crystal	symmetry	case	measured	method	remark	result
Ti3RuPt2Si3	P3m1	-	-	MACE-MPA-0 (machine-learned potential)	-	shear modulus (Hill average) 29.61 GPa; Young's modulus (Hill average) 82.78 GPa; elastic constant C11 200.1 GPa; elastic constant C12 113.1 GPa; elastic constant C13 109.2 GPa; elastic constant C33 162.3 GPa
MnRh₅Cu₂	I4/mmm	+1.6% biaxial strain in the (100) plane	-	HSE06	-	density of states within about 0.2 eV of the Fermi level 0.621 states/eV per atom; spin polarisation near the Fermi level 28.05 %; largest spin moment on one atom 4.269 μB; energy relative to the unstrained cell 4.653 meV/atom; mean in-plane stress, positive in tension 3.426 GPa
FeNiSi	P6₃/mmc	-	-	PET-OMat-S (machine-learned potential)	-	formation energy -0.38 eV/atom
ordered Zr₀.₅Ti₀.₅O₂	Pmmm	-	Zr0.5Ti0.5O2 (orthorhombic, Pbcn): density = 5.15 g/cm³ (theoretical density from unit cell)	r2SCAN	-	lattice constant a 3.126 Å; lattice constant b 6.689 Å; lattice constant c 6.729 Å; density 4.794 g/cm³; mean distance to the nearest neighbour 2.009 Å
MgHg₂Be₂S₅	I-4m2	-	-	PBEsol	-	elastic constant C13 62.08 GPa; elastic constant C33 108.9 GPa; elastic constant C44 26.06 GPa; Poisson's ratio (Hill average) 0.347; longitudinal speed of sound in a polycrystal 4.548 km/s; transverse speed of sound in a polycrystal 2.200 km/s
ordered NiGe₁.₅Si₀.₅	Aem2	at 4.5 GPa	-	r2SCAN	-	volume 13.9 Å³/atom
VMoMnGe	F-43m	-	-	LDA	not the ground state	net magnetic moment 0.00 μB/atom
Zr₃S₂Se₂Te₂	P-3m1	-2% biaxial strain in the (0001) plane	-	LDA	-	density of states within about 0.2 eV of the Fermi level 0.255 states/eV per atom
VCu₂Ge	I4/mmm	-2% uniaxial strain along [110]	-	r2SCAN	-	density of states within about 0.2 eV of the Fermi level 0.846 states/eV per atom; mean Fermi velocity 3.361 10⁵ m/s; energy relative to the unstrained cell 4.795 meV/atom; uniaxial stress, positive in tension -5.849 GPa
In₅AlP₃Sb₃	P3m1	-	-	r2SCAN	-	reflectance at 589 nm 36.88 %; refractive index at 589 nm 3.940; extinction coefficient at 589 nm 0.751; refractive index at 193 nm 1.031; extinction coefficient at 193 nm 2.350
Cd₃ZnSSe₃	P3m1	-0.75% uniaxial strain along [1-100]	-	HSE06	-	computed band gap 1.54 eV
Ba₂Ag₂Bi₂Se₃S₃	Pm	-	-	r2SCAN	-	computed band gap 1.23 eV
InAl3BP5	Cm	-	-	MACE-MPA-0 (machine-learned potential)	-	elastic Debye temperature 441.9 K
Ni₂Pd₈Ga	C2/m	-	-	vdW-DF	-	density of states within about 0.4 eV of the Fermi level 1.187 states/eV per atom; spin polarisation near the Fermi level -37.36 %; largest spin moment on one atom 0.801 μB
Ti3MoN4	R-3m	+2% biaxial strain in the (0001) plane	-	r²SCAN-L	-	computed band gap 0.00 eV
Zr₄Pt₂NiPd	P1	P1 order with 67% unlike pairs	-	r²SCAN+rVV10	doubtful: it includes the strain energy of another functional's geometry	energy relative to the Pm order -2.177 meV/atom
Ru3Ni	Imm2	-	-	PBEsol	-	density of states within about 0.2 eV of the Fermi level 1.073 states/eV per atom; mean Fermi velocity 3.354 10⁵ m/s; shear modulus (Hill average) 148.1 GPa; Young's modulus (Hill average) 384.0 GPa; Poisson's ratio (Hill average) 0.296; longitudinal speed of sound in a polycrystal 6.575 km/s
ordered Ta₀.₅Nb₀.₅Mo	Pmmm	-3% biaxial strain in the (010) plane	-	r2SCAN	-	computed band gap 0.00 eV
HfTa₂Si₂	P4/mbm	-	-	r²SCAN-L	-	density of states within about 0.2 eV of the Fermi level 0.207 states/eV per atom
Al7P4Sb3	R3	-1% biaxial strain in the (11-20) plane	-	PBEsol	-	computed band gap 1.05 eV
HfTiAg	P4/nmm	-	-	r2SCAN	-	formation energy 0.02 eV/atom
MoRu₁₂	Im-3	+0.75% biaxial strain in the (001) plane	-	PET-OMat-S (machine-learned potential)	-	volume 14.6 Å³/atom
Ti₈NiHg₃	P4/mmm	-	-	r2SCAN	-	volume 17.2 Å³/atom
silver pyrosilicate (Ag₆Si₂O₇)	P2/c	-	-	SCAN	-	refractive index at 589 nm 2.464; refractive index at 193 nm 1.873; extinction coefficient at 193 nm 0.956
NaAu₃ZrTe₄	P-42m	-1.2% biaxial strain in the (100) plane	-	r²SCAN+SOC	-	volume 30.1 Å³/atom
Mn₅Fe₂Co₃	P4/mmm	+2% biaxial strain in the (100) plane, other dimensions held	-	MEAM (force field)	-	energy relative to the unstrained cell 9.575 meV/atom; mean in-plane stress, positive in tension 6.299 GPa
AuScSe₂	P3m1	-	-	PET-OMAD-S+D3(BJ) (machine-learned potential)	-	lowest optical phonon at the zone centre (negative if imaginary) 37.74 cm⁻¹
platinum(IV) oxide (PtO₂)	-	two-dimensional crystal	-	PET-OMAD-S (machine-learned potential)	-	mean in-plane Young's modulus of the sheet 129.8 N/m
CaIrPb2	Cmcm	-	-	PET-OMAD-S (machine-learned potential)	-	volume 23.8 Å³/atom
TiWAs	P-62m	-	-	r2SCAN	-	volume 15.5 Å³/atom
IrGe	Pnma	-	-	SCAN	-	density of states within about 0.2 eV of the Fermi level 0.522 states/eV per atom
CClN	I4mm	-	-	revM06	-	computed band gap 8.56 eV